Computed values

hybrid DFT (HSE06) run on AlN, Y_{Al}-Zr_{Al} pair, charge 0, spin 1/2, about Cs symmetry, nucleus: N with 2 Al at 1.82 Å, 1 Zr at 2.14 Å and 1 Y at 2.17 Å, 2.14 Å from the atom with the most spin finished: smallest-magnitude principal value of the ¹⁴N hyperfine tensor = 2.13 MHz, principal component of A(¹⁴N) with the second-largest magnitude = -4.41 MHz, principal ¹⁴N hyperfine coupling constant of largest magnitude = -4.97 MHz, core spin-polarisation contribution to the ¹⁴N Fermi contact term = -0.89 MHz
hybrid DFT (HSE06) run on sinoite (Si2N2O), C_{N}-P_{Si} pair, charge +1, spin 1/2, about C1 symmetry, nucleus: N with 3 Si at 1.71 to 1.74 Å, 2.84 Å from the atom with the most spin finished: smallest-magnitude principal value of the ¹⁴N hyperfine tensor = 3.85 MHz, principal component of A(¹⁴N) with the second-largest magnitude = 3.91 MHz, principal ¹⁴N hyperfine coupling constant of largest magnitude = 8.93 MHz, core spin-polarisation contribution to the ¹⁴N Fermi contact term = -1.48 MHz